Calculated properties

According to HSE, YTaGe (P4/nmm) has a bulk modulus of 114 GPa.
At the MACE-MPA-0 (machine-learned potential) level, Ga4Al3PAs6 (R3m) shows a bulk modulus of 75 GPa.
At the HSE level, tetragonal GaNiLa₂ (#123) shows a bulk modulus of 59 GPa.
According to HSE, InAlBSb3 (P3m1) has a bulk modulus of 58 GPa.
At the MACE-MPA-0 (machine-learned potential) level, YZr2Ni2 (I4/mmm) (remark: doubtful: it relaxed to a cell whose proportions differ from the given one's by over 8%) shows a bulk modulus of 92 GPa.
According to PET-MAD-S 1.6 (machine-learned potential), tetragonal HfYSb (#129) has a bulk modulus of 77 GPa.
At the SevenNet-0 (machine-learned potential) level, Au8Mn3Cu (C2/m) shows a bulk modulus of 108 GPa.
At the GGA-PBEsol level, cubic Au₄AgZr (#216) shows a bulk modulus of 159 GPa.
At the HSE level, monoclinic ordered La₂Al₂Se₀.₅S₀.₅ (#12) shows a bulk modulus of 68 GPa.
At the MACE-MPA-0 (machine-learned potential) level, cubic AgNiMg₂ (#225) shows a bulk modulus of 69 GPa.
According to SevenNet-0 (machine-learned potential), monoclinic Ni₂FeTe₄ (#12) has a bulk modulus of 74 GPa.
According to GGA-PBEsol, KAu2 (Imma) has a bulk modulus of 51 GPa.